Task: estimate the HLE16 result for Ga4InN5 (space group Imm2) (remark: doubtful).
Answer: hole effective mass mh* harmonically averaged over directions 0.566 m₀

Q: What does DFT (LDA) give for Sc2SbSe (space group P4/mmm)?
A: The lowest Γ-point phonon frequency excluding acoustic modes (imaginary reported as negative) is 67.65 cm^-1.

Task: estimate the DFT-HSE06 result for Ni2PdGe4 (space group R-3m) ((0001) in-plane biaxial strain of +4.5%).
Answer: density of states within about 0.2 eV of the Fermi energy 0.274 states/eV per atom, energy difference ΔE with respect to the unstrained lattice 47.35 meV per atom and direction-averaged in-plane stress σip (positive for tension) 10.12 GPa

Q: What does r2SCAN+D3(BJ) give for CaClI (space group C2/m) (uniaxial strain ∥ [001]: -1.5%) (remark: without LO-TO splitting)?
A: The highest Γ-point phonon frequency is 247 cm^-1.